Simulation summary

Task: estimate the r2SCAN+D3(BJ) result for InGa₂Te₃ (C2/m).
Answer: theoretical energy gap 1.25 eV

Task: estimate the hybrid DFT (HSE06) result for the (100) surface of Ba₂MgP₂ (Cmc2₁) (thickness t = 8.9 Å).
Answer: theoretical energy gap 1.20 eV

Q: What does hybrid DFT (HSE06) give for the (010) surface of Sn₂STe (Pmc2₁) (thickness t = 13.8 Å) (remark: doubtful: the cells may differ in a second way, such as a distortion that only some of them made, so their differences needn't come from the stated change)?
A: The theoretical energy gap is 0.87 eV.

Q: What does r2SCAN-L give for YPdAuIn (F-43m)?
A: The theoretical energy gap is 0.00 eV.